DFT results

Compound	Symmetry	System	Functional	Remark	Result
Ga2MoTi3	Cmmm	(100) facet, 4.3 Å slab	DFT-r2SCAN	-	WF 3.92 eV
rhodium	-	-	optB88-vdW	-	density of states within about 0.2 eV of the Fermi energy 1.299 states/eV per atom; average Fermi velocity 6.175 10⁵ m/s
CoRuTa2Si2	R-3m	(11-20) facet, 5.9 Å slab	DFT-HSE06	-	density of states within about 0.2 eV of the Fermi energy 0.535 states/eV per atom
Ag2P2O7	C2/m	V_{O}⁰ (site 3 of 3), 33-site supercell, all Δμ = 0 relative to the elemental phases	mBEEF	doubtful: it includes the strain energy of another functional's geometry	E_f 2.66 eV